Calculated properties

| crystal | space group | functional | remark | result |
|---|---|---|---|---|
| Ba2La2Cu2Ti2O11 | P4/mmm | r2SCAN | has imaginary modes | largest imaginary phonon frequency -98 cm⁻¹; largest phonon frequency in the Brillouin zone 805 cm⁻¹ |
| Pb3Ti2O7 | I4/mmm | r2SCAN | has imaginary modes | largest imaginary phonon frequency -155 cm⁻¹; largest phonon frequency in the Brillouin zone 794 cm⁻¹; highest Γ-point LO phonon wavenumber 645 cm⁻¹ |
| strontium gallate (SrGa2O4) | Ama2 | r2SCAN | has imaginary modes | largest imaginary phonon frequency -49 cm⁻¹; largest phonon frequency in the Brillouin zone 802 cm⁻¹; highest Γ-point LO phonon wavenumber 793 cm⁻¹ |
| LuYO3 | P63/mmc | r2SCAN | has imaginary modes | largest imaginary phonon frequency -84 cm⁻¹; largest phonon frequency in the Brillouin zone 654 cm⁻¹; highest Γ-point LO phonon wavenumber 653 cm⁻¹ |
| Ba3P2O2S6 | P-3m1 | r²SCAN+rVV10 | has imaginary modes | largest imaginary phonon frequency -51 cm⁻¹; largest phonon frequency in the Brillouin zone 1111 cm⁻¹; highest Γ-point LO phonon wavenumber 1111 cm⁻¹ |
| Ba3CaPa2O9 | P-3m1 | r2SCAN | has imaginary modes | largest imaginary phonon frequency -154 cm⁻¹; largest phonon frequency in the Brillouin zone 784 cm⁻¹ |
| HoD3-type terbium(III) hydride | - | r2SCAN | has imaginary modes | largest imaginary phonon frequency -194 cm⁻¹ |
| NbV3O10 | P-4m2 | r²SCAN+rVV10 | has imaginary modes | largest imaginary phonon frequency -157 cm⁻¹; largest phonon frequency in the Brillouin zone 1068 cm⁻¹; highest Γ-point LO phonon wavenumber 1041 cm⁻¹ |
| BiMg2MnO6 | Cmcm | r²SCAN+U | has imaginary modes | largest imaginary phonon frequency -59 cm⁻¹; largest phonon frequency in the Brillouin zone 946 cm⁻¹; highest Γ-point LO phonon wavenumber 936 cm⁻¹ |
| CuNbO3 | C2/m | r2SCAN | has imaginary modes | largest imaginary phonon frequency -34 cm⁻¹; largest phonon frequency in the Brillouin zone 942 cm⁻¹; highest Γ-point LO phonon wavenumber 923 cm⁻¹ |
| low-temperature orthorhombic lanthanum copper oxide | - | r2SCAN | has imaginary modes | largest imaginary phonon frequency -21 cm⁻¹; largest phonon frequency in the Brillouin zone 692 cm⁻¹; highest Γ-point LO phonon wavenumber 692 cm⁻¹ |
| double perovskite LiSr2ReO6 | Fm-3m | r2SCAN | has imaginary modes | largest imaginary phonon frequency -112 cm⁻¹; largest phonon frequency in the Brillouin zone 852 cm⁻¹ |